Pd6Cu2Ge (C2/m)
functional: r2SCAN+SOC
energy of formation: -0.22 eV per atom